Computed values

compound, symmetry, theory, computed E_g^dir [eV], computed E_gap with SO coupling [eV]
CsKSi2, C2/c, HSE06, 2.01, 1.80